[binary-encounter-Bethe (BEB) theory on G0W0 levels//ωB97X-D3(BJ)] gaseous SnF(hmds), name: (bis(trimethylsilyl)amido)fluorotin (remark: this method missed its lab check): maximum total ionisation cross section by electron impact = 33.1 Å²
[HSE06 on r2SCAN+rVV10 geometries] wurtzite AlN with Mg on 16.7% of the cation sites and Zr on 16.7% of the cation sites, (0001) film at +3% biaxial strain, one quasi-random Al32Mg8Zr8N48 cell, uniform polarization reversal through the layered hexagonal structure: computed Eg (at the transition state) = 1.74 eV
[r2SCAN] BN (boron nitride) (F-43m), point defect Zn_{i}, lowest-energy structure on the migration pathway (remark: not checked against measurements): relaxation volume ΔV_rel of the 0 charge state = 20.9 Å3
[r2SCAN+rVV10] initially unpassivated molybdenum (100) surface with hydrogen adsorbed to an areal density of 1.3 atoms/nm², surface unit cell of 0.79 nm² (remark: r2SCAN+rVV10's magnetism here may be an artefact): broken back-bond count per simulation cell = 0
[LAK on r2SCAN geometries] BAs (F-43m) with S on 1.56% of the As sites (5.7×10²⁰ cm⁻³), periodic array of neutral dopants, at the undoped r2SCAN lattice, no spin-orbit coupling (remark: not checked against measurements): computed intrinsic band gap of the host material = 1.714 eV
[r2SCAN] 4H-carborundum, Mg_{Si}-F_{i} pair, k configuration on the Si sublattice, M(q = +1) = 2 μ_B, M(q = 0) = 1 μ_B (remark: the spin is unsure; such barriers missed their lab check, and real ones can be far lower): classical barrier for hole capture at charge state 0 (configuration-coordinate diagram) = 0.00 eV, Marcus activation energy for hole capture by the defect in charge state 0 = 0.00 eV
[PBEsol on HSE06 geometries] cubic diindium trioxide, Ge_{In}-Zn_{In} pair, charge +1, spin 1/2, on the In site with 6 O at a mean 2.18 Å and the In site with 6 O at a mean 2.19 Å, about C1 symmetry, nucleus: In with 6 O at 2.14 to 2.26 Å, 4.71 Å from the atom with the most spin (remark: a lower, rearranged state exists): CQ(¹¹⁵In) = 96.4 MHz, atomic spin population (Voronoi partitioning) = 0.001 electrons
[DLPNO-CCSD(T)/CBS//B3LYP-D4 plus ωB97M-V/SMD solvation] aqueous cleavage of the Si-B bond of SiH2(OH)-BH3⁻ (a cluster model of boron-doped silicon) by HF with H3O⁺, reactants plus 3 explicit H2O, preformed etchant complex conc. 1 M, direct non-adduct route (remark: this method missed its lab check): Gibbs energy of activation at 25 °C taken as the largest increase from the reactants or any preceding minimum = 65.1 kJ mol⁻¹, log10 of the reaction rate per bond in 1/s from the Eyring equation at 25 °C with the preassociated etchant complex at 1 M = 1.4
[optB88-vdW//rev-vdW-DF2] reaction Ti(CH3)Cl3* + SiCl3* → Ti(CH3)Cl2* + SiCl4* on Si-terminated C49-TiSi2(021) (axes a < c < b) (remark: the same calculation in rev-vdW-DF2 missed its lab check; an adsorbed state has a lower form, perhaps behind a barrier; the path may rise further; only an estimate, as no saddle converged; further bonds break past the saddle): energy barrier measured from the isolated adsorbed reactants = 0.20 eV
[HSE06 ΔSCF on r2SCAN+rVV10 geometries] fluorinated monoclinic HfO2(-111) surface (18.3 F/nm²), C atom (bonded to H, N and 2 C; one of 2 alike) of intact adsorbed SiH3(NiPr2), coverage 0.76 × 10¹⁴ cm⁻² (remark: its lab check passed, but had no case like this; the surface is metastable, as it has a lower form; a bond of the surface opens): C 1s binding energy (referenced to the vacuum level of the adsorbate-free surface, calibrated to one measured line) = 291.42 eV
[r2SCAN+rVV10] bare Ir(111), band of the bend of CH bonded to two C and Ru (the 6th highest in wavenumber of 6 such; 3 modes per cell) at the reacting site after the step RuCp2 → Ru(C5H5)* + C5H5*, 1.0 nm² cell (remark: such values missed their lab check in r2SCAN+rVV10; the product may have lower forms): harmonic freq. (intensity-weighted avg.) = 801 cm⁻¹, harmonic band position after H → D exchange = 605 cm⁻¹
[r2SCAN+rVV10 on r2SCAN geometries] self-standing graphene sheet, one impact of a neutral 25 eV Ar atom, normally incident, offset 0.1 Å from the centre of the widest interatomic gap at the top, straight-line path 1.32 Å from an outermost C and 1.36 Å from a second outermost C, Ts = 0 K, at maximum projectile force (remark: not checked against measurements; one trajectory, not a mean): P.E. w.r.t. the resting slab and a non-interacting projectile = 14.58 eV